rock salt BaS (No. 225), +1% biaxial strain in the (001) plane | GGA-PBE (remark: doubtful) | effective mass of electrons: 0.45 m_0
GeO$_6$Sc$_2$Ti (No. 146), +1% biaxial strain in the (0001) plane | DFT-LDA | effective mass of electrons: 2.44 m_0
ordered Na$_{0.5}$Li$_{0.5}$NbO$_3$ (No. 65) | GGA-PBE | effective mass of electrons: 0.43 m_0
CaMgO$_2$ (No. 166) | WC (remark: doubtful) | effective mass of electrons: 0.70 m_0
ordered AlSe$_{0.5}$S$_{0.5}$ (No. 160), on the lattice of Ga2SeS | r²SCAN+D3(BJ) | effective mass of electrons: 0.46 m_0
Ba$_3$O$_9$Ti$_2$Zr (No. 99) | PBEsol+U | effective mass of electrons: 0.69 m_0
LiZn2InS4 (I-42m), at 0.5 GPa | GGA-PBE | effective mass of electrons: 0.23 m_0
ordered AlTa$_{0.5}$Nb$_{0.5}$O$_4$ (No. 30), -0.75% biaxial strain in the (100) plane | r2SCAN meta-GGA (remark: doubtful) | effective mass of electrons: 1.36 m_0
O$_4$ScTa (No. 115) | r2SCAN meta-GGA (remark: doubtful) | effective mass of electrons: 0.72 m_0
ordered Sn$_{0.5}$Ge$_{0.25}$Si$_{0.25}$O$_2$ (No. 65) | SCAN | effective mass of electrons: 0.23 m_0
NaO (Immm) | r2SCAN meta-GGA | effective mass of electrons: 0.76 m_0
Hf$_2$O$_6$Ti (No. 21) | GGA-PBEsol | effective mass of electrons: 1.35 m_0
Al$_3$As$_2$O$_{12}$P (No. 5), +1.6% uniaxial strain along [001] | GGA-PBE | effective mass of electrons: 0.65 m_0
BiLi$_6$Sb (No. 166), +1% biaxial strain in the (0001) plane | RPBE | effective mass of electrons: 0.34 m_0
O$_2$Si (No. 181), -1.6% biaxial strain in the (0001) plane | r²SCAN+rVV10 | effective mass of electrons: 0.52 m_0; vs measured: O2Si (amorphous): electron mass = 0.5 m_e (film, tunnelling effective mass, thermally grown thin oxide, Fowler-Nordheim tunnelling)
O$_5$Ta$_2$ (No. 65), -1.5% biaxial strain in the (010) plane | DFT-LDA (remark: doubtful) | effective mass of electrons: 0.38 m_0
ordered K$_{0.5}$Na$_{0.5}$CrSe$_2$ (No. 12), spins ferromagnetic | GGA-PBEsol (remark: doubtful) | effective mass of electrons: 0.39 m_0
ordered Sn$_{0.75}$Si$_{0.25}$O$_2$ (No. 10) | r2SCAN meta-GGA | effective mass of electrons: 0.25 m_0
InAlP2 (R3m), -2.4% uniaxial strain along [11-20] | r2SCAN meta-GGA | effective mass of electrons: 0.36 m_0
CsF$_6$NaRbSc (No. 129) | rev-vdW-DF2 (remark: doubtful) | effective mass of electrons: 9.24 m_0
BaSrO2 (R-3m), -4.5% biaxial strain in the (0001) plane | r2SCAN meta-GGA | effective mass of electrons: 0.51 m_0
SrCaSn2O6 (P4/mmm) | GGA-PBE | effective mass of electrons: 0.19 m_0
CCaO$_3$ (No. 62) | r2SCAN meta-GGA | effective mass of electrons: 1.31 m_0
ordered Na$_{0.25}$Li$_{0.75}$H (No. 47) | GGA-PBEsol | effective mass of electrons: 0.36 m_0
O$_6$SnSr$_2$Ti (No. 123), +3.38% shear strain between [001] and [100] | GGA-PBEsol (remark: doubtful) | effective mass of electrons: 1.74 m_0
BaHfS3 (I4/mcm) | GGA-PBEsol | effective mass of electrons: 0.32 m_0
O$_2$Ti (No. 137), on the lattice of HfO2 | r²SCAN+SOC | effective mass of electrons: 0.77 m_0; vs measured: unstrained O2Ti (anatase, I41/amd): electron mass = 1 m_e (single crystal)
ordered GaTe$_{0.25}$Se$_{0.5}$S$_{0.25}$ (No. 8), +2.4% biaxial strain in the (001) plane | rev-vdW-DF2 | effective mass of electrons: 0.19 m_0
ZrSiC2 (P3m1) | GGA-PBE (remark: doubtful) | effective mass of electrons: 0.76 m_0
cubic BP | TASK | effective mass of electrons: 0.29 m_0; vs measured: electron mass = 0.67 m_e (zincblende, 300 K)
AsS$_3$Tl$_3$ (No. 160), at 1 GPa | GLLB-SC | effective mass of electrons: 0.34 m_0
NbO$_4$Y (No. 65) | GGA-PBEsol | effective mass of electrons: 0.83 m_0